With r2SCAN+rVV10, we obtain for MgSi4C3N2 (space group I-4m2, tetragonal) a mean atomic volume of 10.4 Å3/atom.
Calculations on MgAl4SiAs6 (space group P-42_1m, tetragonal) with r2SCAN yield a mean atomic volume of 23.0 Å3/atom.
With r2SCAN, we obtain for WZ gallium monoarsenide a magnetization M of 0.00 μB/atom.
Calculations on Sc4GeSe2 (space group Cmcm, orthorhombic) with r2SCAN yield a bulk modulus of 83 GPa.
With r2SCAN+U+rVV10, we obtain for Y2V2Si3O12 (space group I-42d, tetragonal) a bulk modulus of 157 GPa.
With HSE06, we obtain for YbBe11Se12 (space group P-31m, trigonal) a theoretical density of 5.28 g/cm^3 and an energy relative to competing phases of 573 meV/atom.
With r2SCAN+rVV10, we obtain for Mg2ZnO3 (space group P2_1/m, monoclinic) a theoretical density of 4.79 g/cm^3 and a cohesive energy (E_coh) of 4.86 eV per atom.
Calculations on ScZr2Rh2 (space group I4/mmm) with r2SCAN yield a magnetization M of 0.00 μB/atom.
Calculations on the (13-40) surface of copper(II) metasilicate (CuSiO3) (space group P6_3/m, hexagonal) with r2SCAN+U+rVV10 (remark: perhaps lowered by a distortion) yield a specific surface energy of 0.20 J/m^2.
With r2SCAN+rVV10, we obtain for CaCu2S2 (01-12) (space group P-3m1, trigonal) a specific surface energy of 0.66 J/m^2.
Calculations on Mg2SiSb2Te (space group I-4m2, tetragonal) with r2SCAN+rVV10 yield a magnetization M of 0.00 μB/atom.
Calculations on CoNi2H (space group P-3m1, trigonal) (double counting: fixed, kelvin: 600) with r2SCAN+DMFT at 600 K with a fixed double counting yield a relative DMFT spectral weight of the magnetic ions at the poorer gap edge (taken as 0 for no gap or a gap set by a wide band) of 0.00 %.